DFT results

| compound | symmetry | method | computed direct band gap [eV] |
|---|---|---|---|
| hexagonal Zr3O4F4 | P-6, #174 | HSE | 5.56 |